First-principles data

According to r²SCAN+rVV10 with HSE06 band edges, the vanadium vacancy in β-vanadium pentoxide (site 2e at 0.74 0.25 0.22) has a no. of unpaired e⁻ (charge +1) of 0.00, a no. of unpaired e⁻ (charge 0) of 1, a no. of unpaired e⁻ (charge -1) of 2 and a no. of unpaired e⁻ (charge -5) of 0.00. At the r²SCAN level, the (211) surface of Th3P4-type Nd3S4 (half a layer of S termination above S and Nd) shows a work function of 3.6 eV.